DFT results

Task: estimate the r²SCAN result for orthorhombic InAl₅As₆ in No. 25.
Answer: bulk modulus K 73 GPa

Q: What does PET-OMat-S (machine-learned potential) give for cubic LiIrIn₂ in No. 225?
A: The bulk modulus K is 99 GPa.

Task: estimate the Stillinger-Weber (force field) result for tetragonal ordered Cd₀.₅Hg₀.₅Se₀.₅Te₀.₅ in No. 119.
Answer: bulk modulus K 47 GPa

Task: estimate the r²SCAN result for cubic cobalt monohydride (CoH) in No. 225.
Answer: bulk modulus K 216 GPa

Task: estimate the PET-MAD-S 1.6 (machine-learned potential) result for monoclinic BaMgF₂Br₂ in No. 8.
Answer: bulk modulus K 38 GPa

Task: estimate the MACE-MPA-0 (machine-learned potential) result for Cu2CdSnO4 in P-3m1.
Answer: bulk modulus K 99 GPa

Task: estimate the PET-OMat-S (machine-learned potential) result for Ba2InTaO6 in P4/mmm.
Answer: bulk modulus K 133 GPa

Task: estimate the PET-OMat-S (machine-learned potential) result for tetragonal La₃FeAl₂O₉ in No. 123.
Answer: bulk modulus K 156 GPa